First-principles data

r2SCAN predicts that YNiZn4 (space group Pmma) has a distance between the nearest nickel and zinc atoms of 2.30 Å and a distance between the nearest yttrium and nickel atoms of 2.67 Å. r2SCAN+rVV10 predicts that RbPbCuCl4 (space group P21/m) has a distance between the nearest copper and chlorine atoms of 2.21 Å, a distance between the nearest lead and chlorine atoms of 2.94 Å and a distance between the nearest rubidium and chlorine atoms of 3.18 Å. r2SCAN gives YSiSe3 (space group P21/c) a distance between the nearest silicon and selenium atoms of 2.26 Å and a distance between the nearest yttrium and selenium atoms of 2.89 Å. r2SCAN predicts that Ca5V3O13 (space group P63/m) has a distance between the nearest vanadium and oxygen atoms of 1.70 Å and a distance between the nearest calcium and oxygen atoms of 2.32 Å. r2SCAN predicts that phi-Mn3Al10 has a distance between the nearest manganese and aluminum atoms of 2.44 Å and a shortest Al–Al distance of 2.70 Å. r2SCAN gives RbLi6IrO6 (space group R-3m) a distance between the nearest lithium and oxygen atoms of 1.92 Å, a distance between the nearest iridium and oxygen atoms of 2.01 Å and a distance between the nearest rubidium and lithium atoms of 2.97 Å. r2SCAN gives Sr5ZrTi4O15 (space group P4/mmm) a distance between the nearest titanium and oxygen atoms of 1.92 Å, a distance between the nearest zirconium and oxygen atoms of 1.98 Å and a distance between the nearest strontium and oxygen atoms of 2.75 Å. r2SCAN predicts that Y2MgPd4Ge3 (space group P-4m2) has a distance between the nearest palladium and germanium atoms of 2.40 Å, a distance between the nearest magnesium and palladium atoms of 2.58 Å and a distance between the nearest yttrium and germanium atoms of 3.17 Å.